DFT results

At the rev-vdW-DF2 level, H* on Al/Ir-terminated IrAl(110) with 2.9 CH2CHCH2* per nm² (1.02 nm² cell) shows a d_min(H–Ir), adsorbate H to surface Ir of 1.63 Å.